First-principles data

LDA run on cubic Bi₂Ir intermetallic (space group Fm3̄m) (remark: without LO-TO splitting) finished: ω_max(Γ) = 123 1/cm
SevenNet-l3i5 (machine-learned potential) run on TaNb2N (space group Cmmm), on the lattice of TaCr2N (remark: doubtful: it relaxed to a cell whose proportions differ from the given one's by over 8%; without LO-TO splitting) finished: ω_max(Γ) = 927 1/cm